First-principles data

Within PET-OMat-S (machine-learned potential), BaPd2Al5 (space group Immm) is found to have a formation energy from the elements of -0.6 eV/atom.

WTe3 (space group Cmcm) (+1.8% shear strain between [001] and [100]) was studied in HSE06 hybrid DFT, where its DOS near E_F (about ±0.2 eV) equals 0.248 states/eV per atom.

Within vdW-DF-cx, Ca8BiPTe4Br2 (space group C222) (remark: doubtful: it includes the strain energy of another functional's geometry) is found to have a formation energy from the elements of -1.7 eV/atom.

Within DFT (PBEsol), MnCo5Tl6 (space group Cmmm) is found to have a formation energy from the elements of 0.6 eV/atom.

Within HSE06 hybrid DFT, Nb4W3Mo2 (space group P-3m1) is found to have a bulk modulus K of 251 GPa.

TaAg3 (space group I4/mmm) (on the lattice of TaPd3) was studied in DFT-LDA, where its DOS near E_F (about ±0.2 eV) equals 0.715 states/eV per atom and its mean Fermi velocity ⟨v_F⟩ equals 3.438 10⁵ m/s.

Within TM, Ag3Ru4 (space group R-3m) (-1% biaxial strain in the (0001) plane) is found to have a DOS near E_F (about ±0.2 eV) of 0.988 states/eV per atom.

Within HSE06 hybrid DFT, In4Ga2P5As (space group P3m1) is found to have a calculated minimum direct band gap of 0.925 eV.

Within WC, InGaAlSb3 (space group Cm) (remark: doubtful: it includes the strain energy of another functional's geometry) is found to have a formation energy from the elements of -0.1 eV/atom.

Within HSE06 hybrid DFT, CoPt3Ni3 (space group Imm2) (remark: doubtful: it includes the strain energy of another functional's geometry) is found to have a formation energy from the elements of -0.3 eV/atom.

HgP2 (space group P63/mmc) was studied in r²SCAN+D3(BJ), where its formation energy from the elements equals 0.0 eV/atom.

CaScIrPt (space group Amm2) was studied in DFT (PBEsol), where its formation energy from the elements equals -0.6 eV/atom.

PbCu3S2Se2 (space group Fmm2) was studied in rMS-RPBEl, where its DOS near E_F (about ±0.2 eV) equals 0.529 states/eV per atom.

B5AlP5As (space group P3m1) (+3% uniaxial strain along [11-20]) was studied in DFT-LDA, where its DOS near E_F (about ±0.4 eV) equals 0.060 states/eV per atom.

Within r²SCAN+rVV10, Sc2NiAlO6 (space group R3) (remark: doubtful: it includes the strain energy of another functional's geometry) is found to have a formation energy from the elements of -3.0 eV/atom.

Within r2SCAN meta-GGA, SrMg2Te3 (space group P-3m1) is found to have an average volume per atom of 30 Å^3/atom.

Within r2SCAN meta-GGA, inverse perovskite Sr3GeO (space group Pnma) (at 4 GPa) is found to have a calculated band gap of 0.5 eV.

Within DFT (PBEsol), Mn3Co4Al (space group Cmmm) (Cmmm order with 42% unlike pairs) is found to have a formation energy from the elements of -0.2 eV/atom.

YTeS (space group Cm) was studied in B1WC, where its calculated band gap equals 1.9 eV.

Within DFT-LDA, ordered Ba0.5Sr0.5Al2O4 (space group P1) (remark: doubtful: it includes the strain energy of another functional's geometry) is found to have a formation energy from the elements of -3.4 eV/atom.

PdNb2Te6 (space group C2/m) (-3% uniaxial strain along [010]) was studied in HSE06 hybrid DFT, where its calculated band gap equals 0.0 eV.

Within PBEsol+DMFT, MoNbSeTe3 (space group P3m1) is found to have a largest screened d-shell local moment in the paramagnetic phase of 0.328 Bohr magnetons, a largest instantaneous d-electron local moment of 1.809 Bohr magnetons and a quasi-particle mass in units of the bare band mass of 1.210.

Sr2Mg5Si3 (space group P4mm) was studied in BEEF-vdW, where its average volume per atom equals 24 Å^3/atom.

Within rigid-ion Morse (force field), Ba2SrSn2O7 (space group I4/mmm) is found to have an elastic stiffness constant C44 of 40.17 GPa, a ν (Hill average) of 0.285, a v_L (polycrystal) of 5.492 km s⁻¹, a transverse elastic wave velocity in the polycrystal of 3.012 km s⁻¹ and a Debye characteristic temperature from elastic data of 404.2 K.